compound  symmetry  system  functional  result
Cd4BeS5  I-4, #82  -  r²SCAN+rVV10  density 4.60 g/cm3; ΔE vs. competing phases 21 meV atom⁻¹; cohesive energy per atom 3.31 eV atom⁻¹
ErNiSi3  Cmmm, #65  (010) face  RPA, on RPBE's structures  hydrogen adsorption energy in the random phase approximation -0.60 eV; CO adsorption energy E_ads calculated within the random-phase approximation (RPA) -0.75 eV; E_ads(H) − E_ads(CO) (RPA) 0.15 eV
Mg2Ga2SeS4  P-3m1, #164  -  DFT-HSE06  computed direct band gap 1.34 eV
MgCdSe2  P-4m2, #115  -  an optimally tuned hybrid with spin-orbit coupling  computed electronic band gap 3.12 eV